Computed values

DFT-PBEsol gives Li6Pd2H7 [Fm-3m] a magnetization M of 0.00 μB/atom.